First-principles data

When the etch step (*Si)GeHF2 → *SiH + GeF2(g) (GeF2 leaving) on Si(111), with one H on each top Si atom (1.15 nm² cell) is calculated with ωB97M-V//r2SCAN+rVV10 with a CCSD(T) cluster correction (remark: r2SCAN+rVV10 missed its lab check on desorption), the ΔEr for forming the separated products is 0.66 eV and the desorption energy of the product molecule is 0.25 eV.
When the reaction CNH2* → CNH* + H* on Si-terminated tetragonal WSi2(112) is calculated with r2SCAN+rVV10//rev-vdW-DF2 (remark: not checked against measurements; the surface itself rearranges), the ΔE_rxn (species adsorbed separately) is -0.36 eV.
We ran rev-vdW-DF2//r2SCAN+rVV10 on the reaction [C2H3O2]* + Hf(MeCp)2Me(OMe) → Me* + [C2H3O2]Hf(MeCp)2(OMe) (Hf(MeCp)2Me(OMe) = methoxo(methyl)bis(methylcyclopentadienyl)hafnium) at a full inhibitor layer of acetic acid (bound by AcOH + OH* → C2H3O2* + H2O; 3.4 per nm²) on amorphous SiO2 with 4.1 OH/nm² (surface cell area 1.45 nm²) (remark: not checked against measurements; one patch of a glass that a learned potential made; the separated products may be too high; the slab has a lower form) and found that its ΔE_rxn (separated reactants → separated products) is -0.71 eV.
We ran RPBE//rev-vdW-DF2 on the reaction CH3CNCH* → CH3CNC* + H* on Ni-terminated δ-Ni2Si(100) (axes b < a < c) (remark: not checked against measurements) and found that its ΔE_rxn (species adsorbed separately) is 0.40 eV.
When the surface reaction cyclo[CH2CH2CH2CH2CH2](ads) → cyclo[CH2CH2CH2CH2CH](ads) + H(ads) on tetragonal MoSi2(112) (Si termination) is calculated with optB88-vdW//rev-vdW-DF2 (remark: not checked against measurements), the ΔE_rxn (species adsorbed separately) is -0.80 eV.
When the elementary step Co(C2H4)Cl* + * → CoCl* + C2H4* on Co(0001) is calculated with r2SCAN+rVV10//rev-vdW-DF2 (remark: this method puts whole depositions too far uphill), the ΔE_rxn (species adsorbed separately) is 0.11 eV.
We ran rev-vdW-DF2 on *HCOOH → *COOH + *H on Mo(110) predosed with fluorine to 7.1 atoms nm⁻² (supercell area of 1.12 nm²) (remark: not checked against measurements; the layer rearranges into a higher form than its reference, and a lower one may exist) and found that its ΔE_rxn (species adsorbed separately) is -0.19 eV.
When the reaction SiH2Cl* + H* → SiH2* + HCl(g) (elimination from an adsorbed fragment; the group's Cl leaves with the other site's H, and its Si atom bonds to that site) at two neighbouring top atoms (C-SiH2Cl and C-H) on 4H-SiC(000-1) passivated with hydrogen except at the sites involved (cell area 0.98 nm²) is calculated with RPBE//r2SCAN+rVV10 (remark: not checked against measurements), the E(separated products) − E(initial state) is 2.27 eV, the reaction energy (to the adsorbed products, before desorption) is 2.34 eV and the desorption energy of the gaseous byproduct is -0.07 eV.